Simulation summary

Calculations on orthorhombic diantimony triselenide in Pnma, orthorhombic with r2SCAN+rVV10 yield a thermal expansion at 300 K (a) of 12.4 ppm/K, a thermal expansion at 300 K (b) of 16.6 ppm/K and a thermal expansion at 300 K (c) of 17.1 ppm/K.

Calculations on BaSnSi₃O₉ in P6̄c2, hexagonal with r2SCAN meta-GGA yield a thermal expansion at 300 K (a) of 4.6 ppm/K, a thermal expansion at 300 K (b) of 4.6 ppm/K and a thermal expansion at 300 K (c) of -1.4 ppm/K.

With r2SCAN meta-GGA, we obtain for SrAl2Ge2 in P-3m1 a thermal expansion at 300 K (a) of 10.3 ppm/K, a thermal expansion at 300 K (b) of 10.3 ppm/K and a thermal expansion at 300 K (c) of 15.0 ppm/K.

With r2SCAN meta-GGA, we obtain for Gd₃RuO₇ in Cmc2₁, orthorhombic a thermal expansion at 300 K (a) of 8.6 ppm/K, a thermal expansion at 300 K (b) of -13.6 ppm/K and a thermal expansion at 300 K (c) of 13.4 ppm/K.

With r2SCAN meta-GGA, we obtain for Ti₅CuSb₂ in I4/mcm, tetragonal a thermal expansion at 300 K (a) of 11.3 ppm/K, a thermal expansion at 300 K (b) of 11.3 ppm/K and a thermal expansion at 300 K (c) of 12.3 ppm/K.

Calculations on wurtzite ZnSe in P63mc with r2SCAN meta-GGA yield a thermal expansion at 300 K (a) of 8.3 ppm/K, a thermal expansion at 300 K (b) of 8.3 ppm/K and a thermal expansion at 300 K (c) of 7.5 ppm/K. When ZnSe (F-43m) is measured, the linear thermal expansion coefficient is 7 10⁻⁶/K (300 K). When ZnSe (cubic, F-43m) is measured, the linear thermal expansion coefficient is 7 10⁻⁶/K.

Calculations on Ba₄Sn₃O₁₀ in I4/mmm, tetragonal with r2SCAN meta-GGA yield a thermal expansion at 300 K (a) of 8.7 ppm/K, a thermal expansion at 300 K (b) of 8.7 ppm/K and a thermal expansion at 300 K (c) of 10.8 ppm/K.

With r2SCAN meta-GGA, we obtain for ordered Sn₀.₇₅Ge₀.₂₅O₂ in Immm, orthorhombic a thermal expansion at 300 K (a) of 3.5 ppm/K, a thermal expansion at 300 K (b) of 4.5 ppm/K and a thermal expansion at 300 K (c) of 5.2 ppm/K.

Calculations on ordered Mg₀.₅Zn₀.₅Se in P4̄m2, tetragonal with r2SCAN+rVV10 yield a thermal expansion at 300 K (a) of 7.1 ppm/K, a thermal expansion at 300 K (b) of 7.1 ppm/K and a thermal expansion at 300 K (c) of 4.4 ppm/K.

Calculations on AsPO₅ in P2₁2₁2₁, orthorhombic with r2SCAN meta-GGA yield a thermal expansion at 300 K (a) of 3.8 ppm/K, a thermal expansion at 300 K (b) of 13.0 ppm/K and a thermal expansion at 300 K (c) of -1.0 ppm/K.

Calculations on ordered Hf₀.₅Zr₀.₅O₂ in P4̄m2, tetragonal with r2SCAN meta-GGA yield a thermal expansion at 300 K (a) of 9.0 ppm/K, a thermal expansion at 300 K (b) of 9.0 ppm/K and a thermal expansion at 300 K (c) of 14.6 ppm/K.

With r2SCAN meta-GGA, we obtain for Ca₂Cu₃O₅ in Cmmm, orthorhombic a thermal expansion at 300 K (a) of 8.7 ppm/K, a thermal expansion at 300 K (b) of 5.2 ppm/K and a thermal expansion at 300 K (c) of 26.0 ppm/K.

With r2SCAN meta-GGA, we obtain for gallium(III) fluoride (GaF₃) in R3̄c, rhombohedral a thermal expansion at 300 K (a) of 28.0 ppm/K, a thermal expansion at 300 K (b) of 28.0 ppm/K and a thermal expansion at 300 K (c) of 1.9 ppm/K.

Calculations on hexagonal diamond elemental silicon in P6₃/mmc, hexagonal with r2SCAN meta-GGA yield a thermal expansion at 300 K (a) of 2.7 ppm/K, a thermal expansion at 300 K (b) of 2.7 ppm/K and a thermal expansion at 300 K (c) of 2.9 ppm/K. In the lab, Si (diamond, Fd-3m) shows a linear thermal expansion coefficient of 2.59 10⁻⁶/K (300 K). In the lab, Si (phase not stated) shows a linear thermal expansion coefficient of 2.6 10⁻⁶/K (thermally oxidized Si substrate).

With r2SCAN meta-GGA, we obtain for Ba3Y2Cu2PtO10 in C2/m a thermal expansion at 300 K (a) of 11.9 ppm/K, a thermal expansion at 300 K (b) of 11.3 ppm/K and a thermal expansion at 300 K (c) of 6.9 ppm/K.

Calculations on perovskite YGaO₃ in Pnma, orthorhombic with r2SCAN meta-GGA yield a thermal expansion at 300 K (a) of 5.2 ppm/K, a thermal expansion at 300 K (b) of 9.7 ppm/K and a thermal expansion at 300 K (c) of 9.7 ppm/K.